Calculated properties

Within MACE-MPA-0+D3(BJ) (machine-learned potential), InAlS3 (C2/m) (remark: without LO-TO splitting) is found to have a highest phonon wavenumber at q = 0 (without LO–TO splitting) of 492 1/cm.
Within r2SCAN, Sc₂PBi (P6₃/mmc, hexagonal) (at 0.5 GPa) (remark: without LO-TO splitting) is found to have a highest phonon wavenumber at q = 0 (without LO–TO splitting) of 302 1/cm.
KRb₂TeH (P4/mmm, tetragonal) was studied in PBEsol (remark: without LO-TO splitting), where its highest phonon wavenumber at q = 0 (without LO–TO splitting) equals 687 1/cm.
Within PBEsol, SnLa₂Se₄ (C2/m, monoclinic) (remark: without LO-TO splitting) is found to have a highest phonon wavenumber at q = 0 (without LO–TO splitting) of 173 1/cm.
B₇N₆P (R3m, rhombohedral) was studied in PET-OMat-S (machine-learned potential) (remark: without LO-TO splitting), where its highest phonon wavenumber at q = 0 (without LO–TO splitting) equals 1201 1/cm.
Sc₂TeSeH₂ (P6̄m2, hexagonal) was studied in PBEsol (remark: without LO-TO splitting), where its highest phonon wavenumber at q = 0 (without LO–TO splitting) equals 994 1/cm.
Within PBEsol, Zn₂CuMo (P4/mmm, tetragonal) (remark: without LO-TO splitting) is found to have a highest phonon wavenumber at q = 0 (without LO–TO splitting) of 242 1/cm.
Within PBEsol, CsKS (R-3m) (on the lattice of CsKSe) (remark: without LO-TO splitting) is found to have a highest phonon wavenumber at q = 0 (without LO–TO splitting) of 160 1/cm.
Within PBEsol, Ge₁₃C (I4̄m2, tetragonal) (remark: without LO-TO splitting) is found to have a highest phonon wavenumber at q = 0 (without LO–TO splitting) of 444 1/cm.
Within PET-OMat-S (machine-learned potential), WMoRuNi (Pmmm) (remark: without LO-TO splitting) is found to have a highest phonon wavenumber at q = 0 (without LO–TO splitting) of 228 1/cm.
Ca₃SrS₄ (P4/mmm, tetragonal) (+1.5% uniaxial strain along [110], other dimensions held) was studied in r2SCAN (remark: without LO-TO splitting), where its highest phonon wavenumber at q = 0 (without LO–TO splitting) equals 292 1/cm.
In2NP (P3m1) was studied in PBEsol (remark: without LO-TO splitting), where its highest phonon wavenumber at q = 0 (without LO–TO splitting) equals 525 1/cm.